According to r²SCAN, an O atom (bonded to 3 Ga; 2.83 Å from the defect) at an O vacancy holding one H (charge +1; as H on metal; the missing O was bonded to 2 Ga and 1 Zn; nearest metals Ga at 1.9 Å, Zn at 2.4 Å, Ga at 2.9 Å, Ga at 3.0 Å and In at 3.5 Å) in amorphous InGaZnO4 (remark: not checked against measurements; a learned potential made the glass; without the cell's charged background, about 0.2 eV higher per unit of positive charge; with the core hole its sign may differ) has an initial-state chemical shift of the O 1s binding energy from its mean in the defect-free film of 0.08 eV and a defect-induced initial-state shift in the O 1s binding energy of the same atom of -0.05 eV. According to r²SCAN, an O atom (bonded to 2 In and 2 Zn; 3.36 Å from the defect) at an O vacancy holding one H (charge +1; as H on metal; the missing O was bonded to 1 Ga and 2 Zn; nearest metals Ga at 1.8 Å, Zn at 2.0 Å, Zn at 2.5 Å, Zn at 3.5 Å and Zn at 3.7 Å) in non-crystalline In–Ga–Zn oxide with [In]:[Ga]:[Zn] = 1:1:2 (remark: not checked against measurements; a learned potential made the glass; without the cell's charged background, about 0.2 eV higher per unit of positive charge; with the core hole its sign may differ) has an initial-state chemical shift of the O 1s binding energy from its mean in the defect-free film of -0.40 eV and a defect-induced initial-state shift in the O 1s binding energy of the same atom of 0.17 eV. According to r²SCAN, an O atom (neighbours Zn at 1.95 Å (which has 4 O), Zn at 1.97 Å (3 O), Zn at 2.00 Å (4 O), In at 2.30 Å (5 O); 1.88 Å from the defect) at an O vacancy (charge +2; the missing O was bonded to 1 In and 3 Zn; nearest metals In at 2.0 Å, Zn at 2.4 Å, Zn at 2.4 Å, Zn at 2.5 Å and Zn at 3.1 Å) in amorphous In-Ga-Zn oxide (In:Ga:Zn = 1:1:4) (remark: not checked against measurements; a learned potential made the glass; without the cell's charged background, about 0.2 eV higher per unit of positive charge; with the core hole its sign may differ) has an initial-state chemical shift of the O 1s binding energy from its mean in the defect-free film of 0.74 eV and a defect-induced initial-state shift in the O 1s binding energy of the same atom of 0.88 eV. According to r²SCAN, an O atom (bonded to 1 In and 3 Ga; 3.99 Å from the defect) at an O vacancy holding one H (charge +1; as H on metal; the missing O was bonded to 3 Ga; nearest metals Ga at 1.8 Å, Ga at 1.8 Å, Ga at 2.2 Å, Ga at 3.5 Å and Ga at 3.9 Å) in amorphous In-Ga oxide (In:Ga = 1:5) (remark: not checked against measurements; a learned potential made the glass; without the cell's charged background, about 0.2 eV higher per unit of positive charge; with the core hole its sign may differ) has an initial-state chemical shift of the O 1s binding energy from its mean in the defect-free film of 0.25 eV and a defect-induced initial-state shift in the O 1s binding energy of the same atom of 0.06 eV.